orthorhombic Al₂Se₂SrTe₂ in Cccm, orthorhombic, neutral Se antisite on the Te site, 28-site supercell, all Δμ = 0 relative to the elemental phases | PET-OMat-S (machine-learned potential) | E_f -0.72 eV
monoclinic Ge₂Si₇Sn₃ in Cm, monoclinic, Al substitutional on Sn (next to 3 Si and 1 Sn), Al doping level: 11.1% | HSE06 hybrid DFT | density of states within about 0.4 eV of the Fermi energy 0.042 states/eV per atom